Simulation summary

## Ti$_2$NpBa$_3$O$_9$ (#164)
r²SCAN+U results
absolute local spin moment on Np including SOC: 2.41 μB

## ordered FeI$_{2.5}$Br$_{0.5}$ (#1)
r²SCAN+U+rVV10 results
absolute local spin moment on Fe including SOC: 3.73 μB
absolute local spin moment on Br including SOC: 0.15 μB

## PuNpNa$_2$S$_4$ (#10)
DFT-r2SCAN results
absolute local spin moment on Np including SOC: 3.47 μB
absolute local spin moment on Pu including SOC: 4.62 μB
total spin moment (SOC included): 8.72 μB per formula unit

## PtVHf$_2$N (#123)
DFT-r2SCAN results
absolute local spin moment on V including SOC: 1.42 μB

## Sr2NpVO6 (P21/c)
DFT-r2SCAN results
absolute local spin moment on Np including SOC: 1.82 μB
absolute local spin moment on V including SOC: 1.38 μB
total spin moment (SOC included): 3.88 μB per formula unit

## Li$_5$CmO$_5$ (#12)
DFT-r2SCAN results
abs(m$_s$) on Cm (SOC): 4.69 μB
absolute local spin moment on O including SOC: 0.09 μB
total spin moment (SOC included): 4.87 μB per formula unit

## CsReBr6 (C2/c)
r²SCAN+rVV10 results
absolute local spin moment on Re including SOC: 1.37 μB
total spin moment (SOC included): 1.95 μB per formula unit

## UFeTlSe$_3$ (#63)
r²SCAN+rVV10 results
absolute local spin moment on Fe including SOC: 3.12 μB
absolute local spin moment on U including SOC: 2.06 μB
total spin moment (SOC included): 1.10 μB per formula unit

## In6ReO12 (R-3)
DFT-r2SCAN results
absolute local spin moment on Re including SOC: 0.39 μB

## OsAg$_3$Br$_2$F$_6$ (#12)
DFT-r2SCAN results
absolute local spin moment on Os including SOC: 1.34 μB

## U$_2$MgCs$_2$S$_6$ (#12)
r²SCAN+rVV10 results
absolute local spin moment on U including SOC: 1.78 μB
total spin moment (SOC included): 3.76 μB per formula unit

## K3Cu2PuCl9 (C2/m)
r²SCAN+rVV10 results
absolute local spin moment on Cu including SOC: 0.25 μB
absolute local spin moment on Pu including SOC: 4.26 μB
total spin moment (SOC included): 3.87 μB per formula unit